Computed values

Al0.5625Ga0.4375N–Al0.0625Ga0.9375N heterointerface, strained to AlN (0001)
functional: HSE06 + SOC
conduction band offset E_c(Al0.0625Ga0.9375N) − E_c(Al0.5625Ga0.4375N): -0.621 eV
calculated band gap of Al0.5625Ga0.4375N: 4.539 eV
calculated band gap of Al0.0625Ga0.9375N: 3.453 eV

Ge/Zn0.625Mg0.375S0.25Se0.75 on Ge(110)
functional: HSE06 + SOC
remark: this method failed a lab check: barrier for electrons
conduction band offset E_c(Zn0.625Mg0.375S0.25Se0.75) − E_c(Ge): 0.109 eV

AlAs0.125Sb0.875/In0.0625Al0.3125Ga0.625Sb on GaSb(001)
functional: HSE06 + SOC
conduction band offset E_c(In0.0625Al0.3125Ga0.625Sb) − E_c(AlAs0.125Sb0.875): -0.166 eV
valence band offset E_v(AlAs0.125Sb0.875) − E_v(In0.0625Al0.3125Ga0.625Sb): -0.397 eV
calculated band gap of AlAs0.125Sb0.875: 1.508 eV
calculated band gap of In0.0625Al0.3125Ga0.625Sb: 0.945 eV

NaTa0.5Nb0.5O3/KTaO3 on CaHfO3(001)
functional: a dielectric-dependent hybrid + SOC
remark: this method failed a lab check: barrier for electrons
conduction band offset E_c(KTaO3) − E_c(NaTa0.5Nb0.5O3): 0.081 eV

In0.4375Ga0.5625As/GaAs on GaAs(001)
functional: HSE06 + SOC
conduction band offset E_c(GaAs) − E_c(In0.4375Ga0.5625As): 0.357 eV
valence band offset E_v(In0.4375Ga0.5625As) − E_v(GaAs): 0.163 eV
calculated band gap of In0.4375Ga0.5625As: 0.784 eV
calculated band gap of GaAs: 1.304 eV

AlP0.8125Sb0.1875–In0.0625Al0.6875Ga0.25P heterointerface, strained to GaP (001)
functional: HSE06 + SOC
conduction band offset E_c(In0.0625Al0.6875Ga0.25P) − E_c(AlP0.8125Sb0.1875): 0.215 eV
valence band offset E_v(AlP0.8125Sb0.1875) − E_v(In0.0625Al0.6875Ga0.25P): 0.703 eV
calculated band gap of AlP0.8125Sb0.1875: 1.244 eV
calculated band gap of In0.0625Al0.6875Ga0.25P: 2.163 eV

Al0.3125Ga0.6875N–In0.125Al0.875N heterointerface, strained to GaN (0001)
functional: HSE06 + SOC
conduction band offset E_c(In0.125Al0.875N) − E_c(Al0.3125Ga0.6875N): 0.301 eV
calculated band gap of Al0.3125Ga0.6875N: 3.795 eV
calculated band gap of In0.125Al0.875N: 4.338 eV

Hg0.3125Zn0.6875Se0.5625Te0.4375–Zn0.9375Mg0.0625Se0.0625Te0.9375 heterointerface, strained to InP (001)
functional: HSE06 + SOC
conduction band offset E_c(Zn0.9375Mg0.0625Se0.0625Te0.9375) − E_c(Hg0.3125Zn0.6875Se0.5625Te0.4375): 1.115 eV
valence band offset E_v(Hg0.3125Zn0.6875Se0.5625Te0.4375) − E_v(Zn0.9375Mg0.0625Se0.0625Te0.9375): -0.145 eV
calculated band gap of Hg0.3125Zn0.6875Se0.5625Te0.4375: 0.983 eV
calculated band gap of Zn0.9375Mg0.0625Se0.0625Te0.9375: 1.953 eV

In0.625Ga0.375As0.875Sb0.125–AlAs0.8125Sb0.1875 heterointerface, strained to InP (110)
functional: HSE06 + SOC
conduction band offset E_c(AlAs0.8125Sb0.1875) − E_c(In0.625Ga0.375As0.875Sb0.125): 0.809 eV
valence band offset E_v(In0.625Ga0.375As0.875Sb0.125) − E_v(AlAs0.8125Sb0.1875): 0.437 eV
calculated band gap of In0.625Ga0.375As0.875Sb0.125: 0.357 eV
calculated band gap of AlAs0.8125Sb0.1875: 1.603 eV

β-Ga2O3–β-Al1.25In0.25Ga0.5O3 heterointerface, strained to β-Ga2O3 (001)
functional: a dielectric-dependent hybrid + SOC
conduction band offset E_c(β-Al1.25In0.25Ga0.5O3) − E_c(β-Ga2O3): 0.651 eV
calculated band gap of β-Ga2O3: 5.041 eV
calculated band gap of β-Al1.25In0.25Ga0.5O3: 5.923 eV

InP/InAs0.1875P0.8125 on GaP0.3125Sb0.6875(001)
functional: HSE06 + SOC
conduction band offset E_c(InAs0.1875P0.8125) − E_c(InP): -0.084 eV
valence band offset E_v(InP) − E_v(InAs0.1875P0.8125): -0.115 eV
calculated band gap of InP: 1.362 eV
calculated band gap of InAs0.1875P0.8125: 1.163 eV

Ge–Si0.9375Sn0.0625 heterointerface, strained to Ge (001)
functional: HSE06 + SOC
conduction band offset E_c(Si0.9375Sn0.0625) − E_c(Ge): -0.634 eV
valence band offset E_v(Ge) − E_v(Si0.9375Sn0.0625): 0.463 eV
calculated band gap of Ge: 0.716 eV
calculated band gap of Si0.9375Sn0.0625: 0.545 eV

In0.25Al0.75P–Al0.375Ga0.625As0.75P0.25 heterointerface, strained to GaAs (001)
functional: HSE06 + SOC
conduction band offset E_c(Al0.375Ga0.625As0.75P0.25) − E_c(In0.25Al0.75P): 0.378 eV
valence band offset E_v(In0.25Al0.75P) − E_v(Al0.375Ga0.625As0.75P0.25): -0.549 eV
calculated band gap of In0.25Al0.75P: 2.049 eV
calculated band gap of Al0.375Ga0.625As0.75P0.25: 1.878 eV

AgTaO3–NaNb0.75Sb0.25O3 heterointerface, strained to NaNb0.75Sb0.25O3 (001)
functional: a dielectric-dependent hybrid + SOC
remark: this method failed a lab check: barrier for electrons
conduction band offset E_c(NaNb0.75Sb0.25O3) − E_c(AgTaO3): -0.323 eV

In0.6875Ga0.3125As–In0.75Ga0.25As0.8125P0.1875 heterointerface, strained to InP (001)
functional: HSE06 + SOC
conduction band offset E_c(In0.75Ga0.25As0.8125P0.1875) − E_c(In0.6875Ga0.3125As): 0.072 eV
valence band offset E_v(In0.6875Ga0.3125As) − E_v(In0.75Ga0.25As0.8125P0.1875): 0.080 eV
calculated band gap of In0.6875Ga0.3125As: 0.477 eV
calculated band gap of In0.75Ga0.25As0.8125P0.1875: 0.630 eV

Hg0.625Zn0.375Se0.125Te0.875–Hg0.625Cd0.375S0.375Te0.625 heterointerface, strained to Zn0.4375Cd0.5625Te (001)
functional: HSE06 + SOC
conduction band offset E_c(Hg0.625Cd0.375S0.375Te0.625) − E_c(Hg0.625Zn0.375Se0.125Te0.875): -0.280 eV
valence band offset E_v(Hg0.625Zn0.375Se0.125Te0.875) − E_v(Hg0.625Cd0.375S0.375Te0.625): 0.185 eV
calculated band gap of Hg0.625Zn0.375Se0.125Te0.875: 0.342 eV
calculated band gap of Hg0.625Cd0.375S0.375Te0.625: 0.246 eV